When Hf5Mo4 (P-3m1) is calculated with TM, the density of states within about 0.2 eV of the Fermi level is 1.162 states/eV per atom.

We ran DFT-HSE06 on Ba3Mg4La (P4/mmm) and found that its density of states within about 0.2 eV of the Fermi level is 0.589 states/eV per atom.

When VMnIrRh (Pmmm) is calculated with DFT (LDA), the density of states within about 0.2 eV of the Fermi level is 0.846 states/eV per atom, the mean Fermi velocity is 4.280 10⁵ m/s, the spin polarisation near the Fermi level is -21.35 % and the largest spin moment on one atom is 1.766 μB.

We ran MS1 on LaAuZnSb2 (P3m1) (on the lattice of LaAuZnAs2) and found that its density of states within about 0.2 eV of the Fermi level is 0.112 states/eV per atom.

When FeCu2Pt2Pd4 (Imm2) is calculated with DFT-PBEsol, the density of states within about 0.2 eV of the Fermi level is 0.665 states/eV per atom, the spin polarisation near the Fermi level is -16.31 % and the largest spin moment on one atom is 3.167 μB.

We ran MS1 on Ti6AlGaN2 (Amm2) (lattice parameters set to Zr6AlGaN2 values) and found that its density of states within about 0.2 eV of the Fermi level is 0.712 states/eV per atom.

We ran rSCAN on CoGaGe (P4/nmm) (under biaxial strain of +2.4% in the (001) plane, other dimensions fixed) and found that its density of states within about 0.2 eV of the Fermi level is 0.326 states/eV per atom, its spin polarisation near the Fermi level is 7.12 % and its largest spin moment on one atom is 0.773 μB.

We ran DFT-r2SCAN on TaCoIr (Cmcm) (on the lattice of TaCoNi) and found that its density of states within about 0.2 eV of the Fermi level is 0.726 states/eV per atom.

When BaRu2SnO6 (P4/mmm) is calculated with DFT-PBEsol, the density of states within about 0.2 eV of the Fermi level is 0.634 states/eV per atom, the spin polarisation near the Fermi level is -8.02 % and the largest spin moment on one atom is 0.797 μB.

We ran r2SCAN-L on Pd2MnGa (Fm-3m) and found that its density of states within about 0.2 eV of the Fermi level is 0.469 states/eV per atom, its mean Fermi velocity is 6.862 10⁵ m/s, its spin polarisation near the Fermi level is -18.93 % and its largest spin moment on one atom is 3.975 μB.

We ran DFT-PBEsol on W5Mo3 (P4/mmm) (remark: doubtful) and found that its density of states within about 0.2 eV of the Fermi level is 0.456 states/eV per atom.

When Si5Ge3C2 (Cm) is calculated with DFT (LDA), the density of states within about 0.2 eV of the Fermi level is 0.067 states/eV per atom.

We ran rMS-RPBEl on Ti2Pt3Rh3 (R-3m) and found that its density of states within about 0.2 eV of the Fermi level is 0.532 states/eV per atom.

When Ba2AgAl (R3m) is calculated with HISS, the density of states within about 0.2 eV of the Fermi level is 0.556 states/eV per atom and the mean Fermi velocity is 3.501 10⁵ m/s.

We ran DFT (LDA) on CoNiGeSi (Pm) (+0.5% biaxial strain parallel to (001)) and found that its density of states within about 0.2 eV of the Fermi level is 0.352 states/eV per atom.

We ran DFT-PBEsol on LaMn2GeSi (I4mm) (+0.5% biaxial strain parallel to (001)) and found that its density of states within about 0.2 eV of the Fermi level is 0.636 states/eV per atom, its spin polarisation near the Fermi level is -13.56 %, its largest spin moment on one atom is 1.904 μB, its magnetocrystalline anisotropy (positive for an easy axis) is 0.380 meV/atom, its magnetocrystalline anisotropy per volume (positive for an easy axis) is 3.573 MJ/m³ and its orbital moment of the most magnetic element is 0.028 μB.

We ran TPSS on Ni2AuZn (I4/mmm) (-1.5% biaxial strain parallel to (001)) (remark: doubtful: the average over energy may be far from the value at the Fermi level itself, and can even change the other way) and found that its density of states within about 0.2 eV of the Fermi level is 0.877 states/eV per atom.

When MoAu3 (I4/mmm) is calculated with AM05, the density of states within about 0.2 eV of the Fermi level is 0.893 states/eV per atom, the mean Fermi velocity is 2.427 10⁵ m/s, the spin polarisation near the Fermi level is 35.93 % and the largest spin moment on one atom is 0.835 μB.

When BaCaPd2Si2 (P4mm) is calculated with DFT-PBEsol, the density of states within about 0.2 eV of the Fermi level is 0.667 states/eV per atom.

When V2Se (P4/nmm) (uniaxial strain ε = +2.4% along [001]) is calculated with LDA (VWN), the density of states within about 0.2 eV of the Fermi level is 0.859 states/eV per atom.

We ran TM on NbW6Al (P4/mmm) (+1.6% biaxial strain parallel to (001)) and found that its density of states within about 0.2 eV of the Fermi level is 0.773 states/eV per atom.

We ran DFT-HSE06 on HfGeW2Si2 (Amm2) and found that its density of states within about 0.2 eV of the Fermi level is 0.320 states/eV per atom.

We ran DFT-r2SCAN on LaSc2Si4 (Immm) (-1% biaxial strain parallel to (001)) and found that its density of states within about 0.2 eV of the Fermi level is 0.408 states/eV per atom, its energy relative to the unstrained cell is 2.859 meV/atom and its mean in-plane stress, positive in tension is -2.332 GPa.

We ran SCAN on AlB4Sb3As2 (R3m) and found that its density of states within about 0.2 eV of the Fermi level is 0.173 states/eV per atom.

We ran OFR2 on Au2Ge (Fm-3m) (lattice parameters set to Au2Si values) and found that its density of states within about 0.2 eV of the Fermi level is 0.362 states/eV per atom and its mean Fermi velocity is 11.29 10⁵ m/s.

When MnB (Cmcm) (-1.6% biaxial strain parallel to (010)) is calculated with DFT-HSE06, the density of states within about 0.2 eV of the Fermi level is 0.277 states/eV per atom, the spin polarisation near the Fermi level is -0.62 % and the largest spin moment on one atom is 2.548 μB.

When V4AuAsO2 (P-6m2) (on the lattice of Ti4AuAsO2) is calculated with DFT-PBEsol, the density of states within about 0.2 eV of the Fermi level is 1.133 states/eV per atom.

We ran DFT-HSE06 on Z phase (NbCrN) and found that its density of states within about 0.2 eV of the Fermi level is 0.274 states/eV per atom.

We ran v2-sregTM on TaCr8 (I4/mmm) (shear strain of +3.38% between the [100] and [001] directions) and found that its density of states within about 0.2 eV of the Fermi level is 0.596 states/eV per atom.

We ran DFT-HSE06 on W6NiGa (Pm-3) and found that its density of states within about 0.2 eV of the Fermi level is 0.304 states/eV per atom.

When ZrTaRu2 (P4/mmm) (+1.2% uniaxial strain along [100]) is calculated with DFT-HSE06, the density of states within about 0.2 eV of the Fermi level is 0.607 states/eV per atom, the mean Fermi velocity is 4.413 10⁵ m/s, the energy relative to the unstrained cell is 3.080 meV/atom and the uniaxial stress, positive in tension is 4.426 GPa.

When Cu2GaTiS4 (I-4) (lattice parameters set to Cu2GaAlS4 values) is calculated with WC, the density of states within about 0.2 eV of the Fermi level is 0.355 states/eV per atom, the spin polarisation near the Fermi level is 98.74 % and the largest spin moment on one atom is 0.852 μB.